Calculated properties

Task: estimate the PBEsol on r2SCAN geometries result for one impact of a neutral 25 eV Ar atom on unsupported ML h-BN (incident along the normal, on a line that passes 0.71 Å from B at the top and 0.73 Å from N at the top, slab at 0 K, at the moment of the greatest force on the projectile) (remark: not checked against measurements; one trajectory, not a mean).
Answer: potential energy V (zero for the slab at rest with the projectile far away) 11.07 eV

Q: What does RPBE on r2SCAN geometries give for one impact of a neutral 50 eV Ar atom on F-terminated Si(100)-(2×1) (one F per dimer atom) (perpendicular incidence, path 1.28 Å from F lying 1.5 Å above the top and 1.26 Å from Si lying at the top itself, slab temperature 0 K, at the time of largest force on the projectile) (remark: not checked against measurements; one trajectory, not a mean)?
A: The potential energy V (zero for the slab at rest with the projectile far away) is 19.91 eV.

Q: What does r²SCAN give for one impact of a neutral 25 eV Ar atom on initially bare TiN(100), after adding 8.4 Cl per nm² (θ = 0°, impact point 0.1 Å from the topmost atom, Cl, trajectory 0.10 Å from Cl sitting 2.2 Å above the top and 0.10 Å from top-level Ti, T = 0 K, at the instant of maximum force on the projectile) (remark: not checked against measurements; one trajectory, not a mean)?
A: The potential energy V (zero for the slab at rest with the projectile far away) is 13.63 eV.

Task: estimate the RPBE on r2SCAN geometries result for one impact of a neutral 5 eV H atom on clean β-Si3N4 (0001) surface after reconstruction (incident along the normal, aimed at a point 0.1 Å from the highest Si atom, on a line that passes 0.10 Å from Si 0.6 Å below the top and 1.66 Å from N at the top, slab at 0 K, at the moment of the greatest force on the projectile) (remark: not checked against measurements; one trajectory, not a mean).
Answer: potential energy V (zero for the slab at rest with the projectile far away) 5.04 eV